Simulation summary

At the r2SCAN with HSE06 band edges level, a H vacancy (VH) in potassium gallium hydride (KGaH4) in Pnma, orthorhombic (8d site (0.08, 0.02, 0.82)) (remark: further charges may be stable) shows a (+/0) donor level above the valence band of 3.87 eV, a (+/0) donor level below the conduction band of 2.37 eV, a (0/−) acceptor level above the valence band of 4.29 eV and a (0/−) acceptor level below the conduction band of 1.96 eV.